First-principles data

1. MgRh6Ge3P in P-6m2, hexagonal: r2SCAN meta-GGA net moment 0.00 μB/atom